crystal  case  theory  remark  result
tetragonal (P42/nmc) ZrO2 with La on 3.12% of the cation sites, Y on 3.12% of the cation sites and compensating vacancies on 1.56% of the O sites  stress-free, one quasi-random Zr30LaYO63 cell  DFT (PBEsol)  the same calculation in r2SCAN+rVV10 missed its lab check  ⟨ε^S⟩, static relative permittivity 50.0; lowest principal clamped static permittivity ε^S 22.6; middle principal static relative permittivity at fixed strain 56.9; highest principal component of the static clamped-strain permittivity 70.6
monoclinic P21/c HfO2 co-doped with Sc (12.5%) and Ta (12.5%) on the cation sublattice  zero stress, one Hf24Sc4Ta4O64 special quasirandom structure (SQS)  DFT (PBEsol)  -  ⟨ε^S⟩, static relative permittivity 19.3; lowest principal clamped static permittivity ε^S 15.7; middle principal static relative permittivity at fixed strain 19.9; highest principal component of the static clamped-strain permittivity 22.2
monoclinic P21/c HfO2 with 3.12% cation-site Ba doping and 1.56% of O sites vacant for charge compensation  on a (111) polar-phase template at +3% epitaxial strain, in its own energetically favored orientation, one Hf31BaO63 quasirandom configuration  DFT (r2SCAN)  not checked against measurements  ⟨ε^S⟩, static relative permittivity 19.1; out-of-plane static dielectric constant (constant strain, long axis ~55° and twofold axis ~55° from the film normal, normal inside the obtuse angle) 19.7; orientationally averaged ε_∞ 4.63; lowest principal clamped static permittivity ε^S 15.5; middle principal static relative permittivity at fixed strain 20.0; highest principal component of the static clamped-strain permittivity 21.8
tetragonal (P42/nmc) Hf0.5Zr0.5O2 with Al on 3.12% of the cation sites and Ta on 3.12% of the cation sites  stress-free, one quasi-random Hf15Zr15AlTaO64 cell  DFT (LDA)  the same calculation in r2SCAN+rVV10 missed its lab check; the cell is held, and may deform if free; functionals disagree widely  ⟨ε^S⟩, static relative permittivity 55.2; lowest principal clamped static permittivity ε^S 19.6; middle principal static relative permittivity at fixed strain 65.9; highest principal component of the static clamped-strain permittivity 80.2
monoclinic P21/c Hf0.5Zr0.5O2 with 12.5% cation-site Ga doping and 3.12% of O sites vacant for charge compensation  on a (111) polar-phase template at -2% epitaxial strain, in its own energetically favored orientation, one Hf14Zr14Ga4O62 quasirandom configuration  DFT (LDA)  not checked against measurements; the monoclinic phase is strongly distorted  ⟨ε^S⟩, static relative permittivity 20.3; out-of-plane static dielectric constant at constant strain, long axis about 55° and twofold axis about 55° off the film normal, the normal lying in its acute angle 20.2; orientationally averaged ε_∞ 5.01; lowest principal clamped static permittivity ε^S 16.5; middle principal static relative permittivity at fixed strain 19.9; highest principal component of the static clamped-strain permittivity 24.6
monoclinic P21/c Hf0.5Zr0.5O2 co-doped with Y (6.25%) and Ta (6.25%) on the cation sublattice  on a (001) polar-phase template at 0% epitaxial strain, in its own energetically favored orientation, one Hf14Zr14Y2Ta2O64 quasirandom configuration  DFT (LDA)  not checked against measurements  ⟨ε^S⟩, static relative permittivity 18.8; static ε^S_33 in the film frame, long axis along the normal and twofold axis in the plane 15.5; orientationally averaged ε_∞ 5.18; lowest principal clamped static permittivity ε^S 15.3; middle principal static relative permittivity at fixed strain 20.0; highest principal component of the static clamped-strain permittivity 21.2
perovskite-type SrTiO3 with 1 Ti and 1 vacancy, both on the Sr sublattice, per 4 formula units  stress-free P1 cell, most stable ordering found, pseudocubic frame with a ≤ b ≤ c, single-domain state at 0 K, strain held fixed  DFT (LDA)  the same calculation in r2SCAN+rVV10 missed its lab check; omits the quantum motion that keeps real SrTiO3 non-polar  mean zero-frequency dielectric permittivity ε(0) 27.1; a-axis static dielectric constant 29.0; b-axis static k value 35.3; total (ionic + electronic) dielectric constant in the c direction 17.1
tetragonal (P42/nmc) HfO2:Ca with Ca at a cation-site fraction of 3.12% and compensating V_O at an O-site fraction of 1.56%  on a (111) polar-phase template at -3% epitaxial strain, in its own energetically favored orientation, one Hf31CaO63 quasirandom configuration  DFT (LDA)  the same calculation in r2SCAN+rVV10 missed its lab check; the tetragonal cell is distorted, and is tetragonal only on average  ⟨ε^S⟩, static relative permittivity 23.2; static ε^S_33 in the film frame, fourfold axis at ~55° to the film normal 24.3; lowest principal clamped static permittivity ε^S 16.7; middle principal static relative permittivity at fixed strain 24.7; highest principal component of the static clamped-strain permittivity 28.3